DFT results

copper [Fm-3m, #225], O_{i} diffusion, rate-limiting transition state for 3D diffusion, O adjacent to 4 Cu | r2SCAN meta-GGA | shortest O-Cu distance 1.85 Å | distance of O from the nearest ideal Cu site 1.46 Å | length of O's hop 1.54 Å